DFT results

Task: estimate the rVV10 result for a sheet of ZrTi2Se6 (C2/m) (1 layer).
Answer: cleaving energy 0.37 J m-2

Q: What does rVV10 give for a nanosheet of AsP (C2/m) (N = 5 layers)?
A: The cleaving energy is 0.46 J m-2.

Task: estimate the rVV10 result for a nanosheet of Cr2Se2ClI (Pmm2) (N = 2 layers).
Answer: cleaving energy 0.35 J m-2

Task: estimate the MACE-MPA-0+D3(BJ) (machine-learned potential) result for a nanosheet of PbZnTe2 (R3m) (N = 2 layers).
Answer: cleaving energy 0.33 J m-2

Task: estimate the rVV10 result for a nanosheet of beta-copper(I) iodide (P-3m1) (1 layer thick).
Answer: cleaving energy 0.33 J m-2

Q: What does rVV10 give for a sheet of MnCoNiSe3 (P21/m) (2 layers) (remark: doubtful)?
A: The cleaving energy is 0.52 J m-2.

Q: What does PET-OMAD-S+D3(BJ) (machine-learned potential) give for a nanosheet of silicon monoselenide (SiSe) (Cmc2_1) (N = 2 layers) (remark: doubtful)?
A: The cleaving energy is 0.54 J m-2.

Q: What does rVV10 give for a nanosheet of Cu2SnCl6 (R3) (N = 2 layers)?
A: The cleaving energy is 0.31 J m-2.